Computed values

ScAl₃N₄ (space group R3m) (under biaxial strain of +1.5% in the (0001) plane, other dimensions fixed) was studied in PBEsol (remark: without LO-TO splitting), where its maximum zone-center phonon frequency (no LO-TO splitting) equals 783 cm⁻¹. Ru7Rh (space group Cmm2) was studied in optB88-vdW, where its DOS within ~0.2 eV of EF equals 0.836 states/eV per atom. HfCuGaAl (space group Pmmm) was studied in PBEsol, where its V/N equals 15.5 Å³ per atom. Within PET-OMat-S (machine-learned potential), MgHg₂Zn₂Te₅ (space group R3m) is found to have an arithmetic mean of the Voigt and Reuss shear moduli of 15.09 GPa, an isotropic Young's modulus in the Voigt–Reuss–Hill (VRH) scheme of 39.76 GPa, a c11 of 59.44 GPa, a c12 of 25.60 GPa, a c13 of 22.35 GPa and a c33 of 67.46 GPa. Within LAK, Au6LiAgZn4 (space group I4/mmm) is found to have a calculated VBM–CBM gap of 0.00 eV. Within HSE06, Mg₃ZnO₄ (space group Imm2) (4 GPa) is found to have a calculated minimum direct energy gap of 4.708 eV. SrBa₃S₄ (space group P4/mmm) was studied in HSE06, where its calculated VBM–CBM gap equals 3.17 eV. NaAgGa₂Te₄ (space group I4̄) ((001) biaxial strain, ε = -2.25%) was studied in HSE06, where its relative change in the (001) interplanar spacing equals 3.320 %. Ti₃Mo₂Zn (space group Cmmm) was studied in PBEsol, where its bulk modulus B equals 161 GPa. Within MACE-MPA-0 (machine-learned potential), ScHf₂N₂ (space group Immm) is found to have a formation energy per atom of -1.52 eV atom⁻¹. Ta₂W₃Ni (space group R3̄m) was studied in r2SCAN, where its formation energy per atom equals 0.07 eV atom⁻¹. Within PBEsol, ScZr₂Zn₆ (space group P6/mmm) is found to have a DOS within ~0.2 eV of EF of 0.718 states/eV per atom, an arithmetic mean of the Voigt and Reuss shear moduli of 65.89 GPa, an isotropic Young's modulus in the Voigt–Reuss–Hill (VRH) scheme of 163.8 GPa, a c11 of 217.7 GPa, a c12 of 53.21 GPa and a c13 of 73.31 GPa.